Compound & System & Functional & Remark & Reaction energy with each species adsorbed separately [eV] \\
\hline
bond-breaking step H₂O* → OH* + hydrogen adatom on molybdenum (110) with a preadsorbed CH₂CHCH₂ density of 2.7 nm⁻² & 1.12 nm² cell & r2SCAN+rVV10//rev-vdW-DF2 & not checked against measurements & -1.55 \\